monoclinic beryllium diphosphide (No. 15) | r2SCAN+rVV10 | volumetric mass density: 2.50 g/cm3 | energy above the convex hull of competing phases: -218 meV per atom | E_coh per atom: 4.06 eV/atom; vs experiment: BeP2 (phase not stated): density = 2.49 g/cm³
BaPt3In2 (P6/mmm) | DFT (r2SCAN) | atomic volume: 22 A^3/atom